Simulation summary

Task: estimate the PET-MAD-S 1.6 (machine-learned potential) result for a (100)-oriented lanthanum diselenide surface (Immm) (4.3 Å film).
Answer: surface energy 0.56 J/m²

Q: What does PBEsol give for the point defect Ag_Pd (5-fold site) in Sn₄ZnPd₃La₂ (C222) (1 in 9)?
A: The lattice constant a is 6.341 Å, the lattice constant b is 6.359 Å, the lattice constant c is 11.07 Å, the mean distance from the doped site to its 5 nearest neighbours is 2.768 Å and the change in volume per atom is 0.632 %.

Task: estimate the SCAN+rVV10 result for the point defect Pt_Au (site 2 of 2) in Au₃O₄ (P2₁/c) (1 in 12).
Answer: density of states within about 0.4 eV of the Fermi level 0.332 states/eV per atom

Task: estimate the LDA result for a (101̄0)-oriented RhMn₅ surface (P6̄2m) (3.8 Å film) (remark: doubtful: it includes the strain energy of another functional's geometry).
Answer: surface energy 3.59 J/m²

Task: estimate the LDA+SOC result for silicon diselenide (P4̄m2) (remark: doubtful).
Answer: hole mass (harmonic mean over directions) 0.700 m_e

Q: What does PBEsol give for TaNb2Si2 (P4/mbm)?
A: The elastic constant C33 is 315.9 GPa, the elastic constant C44 is 142.4 GPa, the Poisson's ratio (Hill average) is 0.254, the longitudinal speed of sound in a polycrystal is 6.474 km/s, the transverse speed of sound in a polycrystal is 3.720 km/s and the elastic Debye temperature is 493.0 K.

Task: estimate the SevenNet-0 (machine-learned potential) result for AlGa3Se2S2Te2 (P1).
Answer: shear modulus (Hill average) 12.34 GPa, Young's modulus (Hill average) 30.44 GPa, highest zone-centre vibration of the computed cell 378.2 cm⁻¹, energy of mixing from Ga2SeSTe and Al2SeSTe in the Cc structure -1.800 meV/atom, Poisson's ratio (Hill average) 0.233 and longitudinal speed of sound in a polycrystal 2.930 km/s

Task: estimate the HSE06 result for Al₂Pt₅Mg (I4/mmm).
Answer: density of states within about 0.2 eV of the Fermi level 0.233 states/eV per atom